{"formula": "LaAuGe2", "sg": "#166", "xc": "DFT (PBEsol)", "remark": "doubtful", "Drude plasma energy (mean over directions) [eV]": 3.220, "Drude plasma energy (in the basal plane) [eV]": 3.370, "Drude plasma energy (along c) [eV]": 2.898}
{"formula": "ZrAlSe", "sg": "#129", "xc": "DFT (PBEsol)", "Drude plasma energy (mean over directions) [eV]": 4.115, "Drude plasma energy (in the basal plane) [eV]": 4.780, "Drude plasma energy (along c) [eV]": 2.259, "resistivity times mean free path, ρλ (mean over directions) [10⁻¹⁶ Ω m²]": 17.90, "resistivity times mean free path, ρλ (in the basal plane) [10⁻¹⁶ Ω m²]": 14.54, "resistivity times mean free path, ρλ (along c) [10⁻¹⁶ Ω m²]": 33.27}
{"formula": "Ga2TeSe", "sg": "#166", "case": "applied [11-20]–[1-100] shear of +3%", "xc": "DFT (PBEsol)", "remark": "doubtful: the differences between the cells may be largely numerical noise or rounding", "Drude plasma energy (mean over directions) [eV]": 7.387, "resistivity times mean free path, ρλ (mean over directions) [10⁻¹⁶ Ω m²]": 10.04}
{"formula": "Ti2TaGe3", "sg": "#47", "xc": "DFT (PBEsol)", "remark": "doubtful", "Drude plasma energy (mean over directions) [eV]": 5.452}
{"formula": "MgScIrPt", "sg": "F-43m", "xc": "DFT (PBEsol)", "Drude plasma energy (mean over directions) [eV]": 3.455, "resistivity times mean free path, ρλ (mean over directions) [10⁻¹⁶ Ω m²]": 25.68, "Poisson's ratio (Hill average)": 0.401}
{"formula": "Zr2CuSb3", "sg": "#115", "xc": "r2SCAN meta-GGA", "Drude plasma energy (mean over directions) [eV]": 3.541, "Drude plasma energy (in the basal plane) [eV]": 4.161, "Drude plasma energy (along c) [eV]": 1.729, "resistivity times mean free path, ρλ (mean over directions) [10⁻¹⁶ Ω m²]": 23.25, "resistivity times mean free path, ρλ (in the basal plane) [10⁻¹⁶ Ω m²]": 17.50, "resistivity times mean free path, ρλ (along c) [10⁻¹⁶ Ω m²]": 67.91}
{"formula": "Mg2Pd", "sg": "#140", "xc": "r2SCAN meta-GGA", "Drude plasma energy (mean over directions) [eV]": 4.610, "Drude plasma energy (in the basal plane) [eV]": 5.059, "Drude plasma energy (along c) [eV]": 3.546, "resistivity times mean free path, ρλ (mean over directions) [10⁻¹⁶ Ω m²]": 19.15, "resistivity times mean free path, ρλ (in the basal plane) [10⁻¹⁶ Ω m²]": 16.09, "resistivity times mean free path, ρλ (along c) [10⁻¹⁶ Ω m²]": 30.92}
{"formula": "Ta3Sb", "sg": "#221", "xc": "r2SCAN meta-GGA", "Drude plasma energy (mean over directions) [eV]": 2.344, "resistivity times mean free path, ρλ (mean over directions) [10⁻¹⁶ Ω m²]": 47.74}
{"formula": "Ca2Au", "sg": "#139", "xc": "r2SCAN meta-GGA", "Drude plasma energy (mean over directions) [eV]": 4.871, "Drude plasma energy (in the basal plane) [eV]": 4.881, "Drude plasma energy (along c) [eV]": 4.851, "resistivity times mean free path, ρλ (mean over directions) [10⁻¹⁶ Ω m²]": 14.54, "resistivity times mean free path, ρλ (in the basal plane) [10⁻¹⁶ Ω m²]": 14.29, "resistivity times mean free path, ρλ (along c) [10⁻¹⁶ Ω m²]": 15.06}
{"formula": "SrCa3Cu", "sg": "#221", "case": "fixed SrCa3Pt cell", "xc": "r2SCAN meta-GGA", "Drude plasma energy (mean over directions) [eV]": 3.246, "resistivity times mean free path, ρλ (mean over directions) [10⁻¹⁶ Ω m²]": 20.83}
{"formula": "GeSi2C2Sn", "sg": "P3m1", "case": "+3.6% shear strain between [1-100] and [11-20]", "xc": "DFT (PBEsol)", "remark": "doubtful", "Drude plasma energy (mean over directions) [eV]": 3.374}
{"formula": "Hf2Ge", "sg": "#140", "case": "under uniaxial strain of +1.5% in the [100] direction", "xc": "DFT (PBEsol)", "Drude plasma energy (mean over directions) [eV]": 3.724, "resistivity times mean free path, ρλ (mean over directions) [10⁻¹⁶ Ω m²]": 18.61, "energy relative to the unstrained cell [meV/atom]": 2.903, "uniaxial stress, positive in tension [GPa]": 3.227}
{"formula": "TiMo2", "sg": "#227", "xc": "DFT (PBEsol)", "Drude plasma energy (mean over directions) [eV]": 4.943, "resistivity times mean free path, ρλ (mean over directions) [10⁻¹⁶ Ω m²]": 11.59, "Poisson's ratio (Hill average)": 0.351, "longitudinal speed of sound in a polycrystal [km/s]": 6.121, "transverse speed of sound in a polycrystal [km/s]": 2.933, "elastic Debye temperature [K]": 386.3}
{"formula": "Ru5Ir", "sg": "P-62m", "xc": "BEEF-vdW", "Drude plasma energy (mean over directions) [eV]": 7.443, "Drude plasma energy (in the basal plane) [eV]": 7.152, "Drude plasma energy (along c) [eV]": 7.991, "resistivity times mean free path, ρλ (mean over directions) [10⁻¹⁶ Ω m²]": 5.258, "resistivity times mean free path, ρλ (in the basal plane) [10⁻¹⁶ Ω m²]": 5.676, "resistivity times mean free path, ρλ (along c) [10⁻¹⁶ Ω m²]": 4.585}
{"formula": "TiWB", "sg": "#63", "xc": "DFT (PBEsol)", "remark": "doubtful", "Drude plasma energy (mean over directions) [eV]": 4.826}
{"formula": "HfZrPd2", "sg": "Pmmm", "case": "on the lattice of HfZrAu2", "xc": "DFT (PBEsol)", "remark": "doubtful", "Drude plasma energy (mean over directions) [eV]": 5.942}
{"formula": "Ga3Sn", "sg": "#221", "xc": "DFT (PBEsol)", "Drude plasma energy (mean over directions) [eV]": 11.46, "resistivity times mean free path, ρλ (mean over directions) [10⁻¹⁶ Ω m²]": 5.825}
{"formula": "Sc3Pt2Zn", "sg": "P4/mmm", "xc": "r2SCAN meta-GGA", "Drude plasma energy (mean over directions) [eV]": 5.136, "Drude plasma energy (in the basal plane) [eV]": 5.913, "Drude plasma energy (along c) [eV]": 3.037, "resistivity times mean free path, ρλ (mean over directions) [10⁻¹⁶ Ω m²]": 11.68, "resistivity times mean free path, ρλ (in the basal plane) [10⁻¹⁶ Ω m²]": 9.058, "resistivity times mean free path, ρλ (along c) [10⁻¹⁶ Ω m²]": 27.65}
{"formula": "Zr2AuZn", "sg": "#139", "xc": "r2SCAN meta-GGA", "remark": "doubtful", "Drude plasma energy (mean over directions) [eV]": 5.960, "Drude plasma energy (in the basal plane) [eV]": 6.360}
{"formula": "Hf2TiN2", "sg": "#160", "xc": "DFT (PBEsol)", "Drude plasma energy (mean over directions) [eV]": 3.108, "Drude plasma energy (in the basal plane) [eV]": 3.128, "Drude plasma energy (along c) [eV]": 3.070, "resistivity times mean free path, ρλ (mean over directions) [10⁻¹⁶ Ω m²]": 13.05, "resistivity times mean free path, ρλ (in the basal plane) [10⁻¹⁶ Ω m²]": 12.52, "resistivity times mean free path, ρλ (along c) [10⁻¹⁶ Ω m²]": 14.25}
{"formula": "Al3Si", "sg": "#221", "case": "fixed Al3Ge cell", "xc": "DFT (PBEsol)", "Drude plasma energy (mean over directions) [eV]": 11.74, "resistivity times mean free path, ρλ (mean over directions) [10⁻¹⁶ Ω m²]": 5.228}
{"formula": "Pd5Mg", "sg": "#189", "xc": "r2SCAN meta-GGA", "Drude plasma energy (mean over directions) [eV]": 3.818, "Drude plasma energy (in the basal plane) [eV]": 3.890, "Drude plasma energy (along c) [eV]": 3.670, "resistivity times mean free path, ρλ (mean over directions) [10⁻¹⁶ Ω m²]": 12.58, "resistivity times mean free path, ρλ (in the basal plane) [10⁻¹⁶ Ω m²]": 12.32, "resistivity times mean free path, ρλ (along c) [10⁻¹⁶ Ω m²]": 13.14}
{"formula": "YPt4Ag", "sg": "F-43m", "xc": "DFT (PBEsol)", "Drude plasma energy (mean over directions) [eV]": 4.932, "resistivity times mean free path, ρλ (mean over directions) [10⁻¹⁶ Ω m²]": 10.37, "Poisson's ratio (Hill average)": 0.309, "longitudinal speed of sound in a polycrystal [km/s]": 4.438, "transverse speed of sound in a polycrystal [km/s]": 2.335, "elastic Debye temperature [K]": 300.0}
{"formula": "BaCuSn", "sg": "#129", "case": "fixed CaCuSn cell", "xc": "DFT (PBEsol)", "Drude plasma energy (mean over directions) [eV]": 3.541, "Drude plasma energy (in the basal plane) [eV]": 4.115, "Drude plasma energy (along c) [eV]": 1.934, "resistivity times mean free path, ρλ (mean over directions) [10⁻¹⁶ Ω m²]": 18.52, "resistivity times mean free path, ρλ (in the basal plane) [10⁻¹⁶ Ω m²]": 14.07, "resistivity times mean free path, ρλ (along c) [10⁻¹⁶ Ω m²]": 50.48}